Calculated properties

With PBEsol0, we obtain for BiTaO4 (I41/a) a computed electronic band gap of 5.1 eV. In the lab, BiTaO4 (phase not stated) shows a band gap of 2.7 eV.
With AM05, we obtain for cubic PbCsBr3 (Pm-3m) ((001) in-plane biaxial strain of +1.5%, no out-of-plane cell relaxation) (remark: doubtful) a strain energy per atom of 3.109 meV/atom.